Simulation summary

Task: estimate the MACE-MPA-0 (machine-learned potential) result for LiInS [No. 123].
Answer: lowest optical-branch frequency at the BZ center (negative for an imaginary mode) -63.94 cm^-1